alpha-quartz silica, defect pair of an O-site vacancy and substitutional Hf on the Si site (VO–HfSi), total magnetization (μB): 1 for q = +1, 0 for q = 0 / HSE06 + one-dimensional multiphonon theory (remark: one charge is never the lowest (negative U); such values missed their lab check badly, and real capture can be far faster) / σ_p (direct multiphonon, 300 K, q = 0) 8.8e-18 cm² / σ_p (direct multiphonon, 150 K, q = 0) 7.1e-18 cm² / σ_p (direct multiphonon, 450 K, q = 0) 1.4e-17 cm² / nonradiative hole capture coefficient at 300 K, direct multiphonon emission, for a centre initially in charge state 0 5e-11 cm³/s / activation energy of the hole capture cross section near 300 K for charge state 0 0.02 eV
a-InGaO (In:Ga = 2:1), H atom (of a hydroxyl; nearest O at 1.012 and 1.49 Å; its O has Ga at 1.94 Å (which has 5 O), In at 2.33 Å (6 O), In at 2.62 Å (4 O)) at interstitial H (charge -1; as a hydroxyl; nearest metals Ga at 2.4 Å, In at 2.5 Å, Ga at 2.6 Å, In at 2.6 Å and In at 2.7 Å) / DFT (r2SCAN) (remark: such values missed their lab check, which had only other elements; a learned potential made the glass; metals trap two of the electrons, and in HSE06 such forms are almost never as stable as charge +1) / ²H quadrupole coupling constant C_Q 0.156 MHz / quadrupolar asymmetry 0.13
amorphous In-Ga-Zn-O (In:Ga:Zn = 1:1:4), O atom (bonded to 1 Ga and 2 Zn; 2.89 Å from the defect) at interstitial H (charge +1; as a hydroxyl; nearest metals Ga at 2.5 Å, Zn at 2.5 Å, Zn at 2.6 Å, Zn at 2.7 Å and In at 2.8 Å) / LAK on r²SCAN geometries (remark: such values missed their lab check; a learned potential made the glass) / C_Q (e²qQ/h) of ¹⁷O 3.63 MHz
hydrolytic cleavage of the silicon–carbon bond of the low-k organosilicate model compound Si(OH)3-CH3 by H3O⁺ in aqueous acid, 3 extra explicit H2O, [etchant] = 1 M, direct, adduct-free alternative to the lowest pathway found / DLPNO-CCSD(T)/CBS//B3LYP-D4 plus ωB97M-V/SMD solvation (remark: this method missed its lab check; probably too high, as the hydronium must stay beside the bond) / activation free energy at 25 °C (largest rise from the reactants or any earlier minimum) 195.8 kJ mol⁻¹
amorphous In-Ga-Zn-O (In:Ga:Zn = 2:1:1), O atom (bonded to 1 In, 1 Ga and 1 Zn; 2.44 Å from the defect) at interstitial H (charge +1; as a hydroxyl; nearest metals Zn at 2.3 Å, In at 2.6 Å, In at 2.7 Å, In at 2.9 Å and In at 2.9 Å) / HSE06 on r²SCAN geometries (remark: such values missed their lab check; a learned potential made the glass) / C_Q (e²qQ/h) of ¹⁷O 5.31 MHz
Cu native-oxide surrogate, Cu2O(100) with 5.6 bridging OH per square nanometer, reaction HfCp(NMe2)3 → Hf(C5H5)(NMe2)2* + NMe2* (with further changes of bonds; HfCp(NMe2)3 = (cyclopentadienyl)tris(dimethylamido)hafnium), 10 Pa gas pressure, 1.43 nm² cell / transition-state theory on r²SCAN+rVV10 (remark: this method missed its lab check on sticking probabilities; a lower path may exist; other bonds change too; the product can fall back, so it assumes a further step that takes 1 s; with estimated vibrations) / log10(net TOF / s⁻¹) at 150 °C, without competing reactions 2.5 / log10(net TOF / s⁻¹) at 250 °C, without competing reactions 1.2 / log10(net TOF / s⁻¹) at 350 °C, without competing reactions -0.8 / log10(net TOF / s⁻¹) at 450 °C, without competing reactions -3.0
the gas-phase reaction Ir(EtCp)(C2H4)2 → Ir(EtCp)(C2H4) + C2H4 / ωB97M(2)//PBE0-D3(BJ) (remark: not checked against measurements) / bond dissociation enthalpy, ΔH_298 211.9 kJ mol⁻¹
Si–O bond cleavage in Si(OSiH3)(OH)F-OSiH3 (a cluster model of SiO2) by H3PO4 in aqueous solution, microsolvated by 3 extra waters, 1 mol/L etchant, associative route / r²SCAN-D4/SMD//B3LYP-D4 (remark: this method missed its lab check) / ΔG(separated reactants → reactant complex) at 25 °C 5.7 kJ mol⁻¹ / ΔG of the first intermediate (adduct) vs. separated reactants at 25 °C 31.2 kJ mol⁻¹ / free energy of the hydrogen-transfer transition state TS2 with respect to the isolated reactants at 25 °C 43.8 kJ mol⁻¹ / Gibbs free energy of the second intermediate (adduct) relative to the separated reactants at 25 °C 48.9 kJ mol⁻¹ / ΔG‡ for Si-O bond cleavage via TS3 measured from the separated reactants at 25 °C 51.8 kJ mol⁻¹ / Gibbs energy ΔG of the post-reactive complex relative to the reactants at infinite separation (25 °C) 23.4 kJ mol⁻¹
Pca2₁ HfO2 with 6.25% Sr on cation sites and compensating vacancies on 3.12% of O sites, dopants filling adjacent cation planes perpendicular to the b axis in turn, supercell of Hf30Sr2O62, σ_ij = 0 for all components / r²SCAN+rVV10 (remark: not checked against measurements) / a-axis length 5.257 Å / unit-cell edge b 5.026 Å / unit-cell parameter c 5.093 Å
the reaction RuCl2(CO)3* + B* → RuCl(CO)3* + BCl* on Ru(0001) / RPBE//rev-vdW-DF2 (remark: this method puts whole depositions too far uphill) / ΔE_rxn (species adsorbed separately) -0.63 eV
F/Ge(100), coverage 9.4 F nm⁻², adsorbed on the clean p(2×2) buckled-dimer reconstruction, periodic surface cell, 1.28 nm² in area / rev-vdW-DF2//r²SCAN+rVV10 (remark: a rebuilt layer, which a real surface needn't reach; r2SCAN+rVV10 missed its lab check on level shifts) / surface-modification-induced change in vacuum level relative to the electrostatic potential at the slab center 2.38 eV
amorphous InGaZnO4, O atom (bonded to 2 In and 2 Zn at 2.02 to 2.16 Å), defect-free, quenched sample 4 / r²SCAN with semicore states (remark: such values missed their lab check; a learned potential made the glass; the sign means little, as η is near 1) / C_Q (e²qQ/h) of ¹⁷O 1.70 MHz
bixbyite indium oxide, substitutional Si on the In site (SiIn), In(S6) site, q = +1 / DFT (PBEsol) / d(Si–O) for the 6 closest O atoms 1.87 Å / Si–O stretching force constant for the 6 nearest O neighbors 1.4 eV/Å²
Si0.5Ge0.5(100)-(2×1):H with one H per dimer atom, C atom (in C2H5; bonded to 3 H and C) of reacted C2H4 (turned into C2H5 (with H from the slab, on Si)), surface coverage 0.82 nm⁻² / PBEsol ΔSCF on r²SCAN+rVV10 geometries (remark: one random arrangement of the alloy; other products may be lower) / C 1s BE (vs. E_vac of the adsorbate-free surface, one-point calibration to experiment) 289.39 eV
layer of adsorbed CH on Si-terminated TiSi(210) (lattice parameters b < c < a), slab area 0.97 × 10⁻¹⁴ cm² per cell / rev-vdW-DF2 / eΦ at an adsorbate coverage of 8.2 per nm² 4.14 eV / average Bader charge per adsorbate at a coverage of 8.2 nm⁻² -1.43 e / eΦ at an adsorbate coverage of 10.3 per nm² 4.18 eV / average Bader charge per adsorbate at a coverage of 10.3 nm⁻² -1.57 e / eΦ at an adsorbate coverage of 12.3 per nm² 4.06 eV / average Bader charge per adsorbate at a coverage of 12.3 nm⁻² -1.62 e
dissociation of adsorbed CH3C(CH2)NCCH into adsorbed CH3C(CH)NCCH and H on the Co/Si-terminated CoSi(100) surface / r²SCAN+rVV10//rev-vdW-DF2 (remark: not checked against measurements; the slab's lower magnetic state isn't used) / ΔE_rxn (species adsorbed separately) 0.12 eV
gas-phase dissociative electron attachment e⁻ + MgH(tBu) → Mg(tBu) + H⁻ / B2GP-PLYP-D3(BJ)//ωB97X-D3(BJ) (remark: not checked against measurements) / thermochemical onset at 0 K 2.23 eV
TaN(001)/m-HfO2(001)/TaN(001) stack, O atom (bonded to 3 Hf at 2.11 to 2.53 Å and 1 Ta at 2.23 Å; 2.2 Å into the monoclinic HfO2(001) from the electrode's outer plane) in a stack / PBEsol ΔSCF on r²SCAN geometries (remark: atoms' shifts narrowly missed their lab check; one small model of the interface; the stack has a lower, rebuilt form; the oxide's binding energies are probably too high) / O 1s binding energy relative to the Fermi level, calibrated to one measured line 531.97 eV
ZnO in the P63mc structure containing 8.8×10²⁰ niobium impurities per cubic centimeter on 2.08% of the zinc lattice positions, periodic array of neutral dopants, at the undoped r2SCAN lattice, site symmetry m, no spin-orbit coupling / DFT (r2SCAN) (remark: the same calculation in HSE06 missed its lab check; another form is close in energy, and other methods may prefer it) / optical m* for n-type carriers 0.535 mₑ / ħω_p 2.13 eV
SiH3SiH2 coadsorbed with acac on Ir(111) (acac preadsorbed at 1.9 nm⁻²), 1.61 nm² cell, acac: acetylacetonate / rev-vdW-DF2 (remark: an adsorbed state may be short-lived; only a state on top of the layer, and a chemisorbed one may have been missed) / adsorbate net charge from Bader charge analysis 0.01 e / Δφ on adsorption 0.14 eV / wavenumber of the stiffest harmonic adsorbate mode 2158 cm-1
gaseous Nb(OH)4, name: tetrahydroxoniobium / ωB97X-D3(BJ) / zero-point energy 1.420 eV
rutile TiO2 [P42/mnm], N on O's site, with the pure elements as reservoirs / r²SCAN with HSE06 band edges (remark: not checked against measurements) / formation energy with the Fermi level at midgap 4.56 eV / lowest-formation-energy charge state at midgap -1 e
W on an outer site of N in free-standing monolayer WSi2N4 / r²SCAN+rVV10+SOC (remark: such values missed their lab check) / charge-state transition level (0/−1) referenced to the VBM 1.44 eV / charge-state transition level (0/−1) under the CBM 0.79 eV / vacuum-referenced (0/-1) charge transition level -3.78 eV
(111)-oriented bixbyite Y2O3 hydroxylated to 3.1 bridging OH per nm² and then covered with 3.1 adsorbed HF per nm², removal of one surface atom as YF3(g), periodic surface cell, 1.94 nm² in area / HSE06//r²SCAN+rVV10 (remark: not checked against measurements; a rebuilt layer, which a real surface needn't reach; an upper bound) / removal energy at the easiest site found, with any ligands taken from the surface 6.10 eV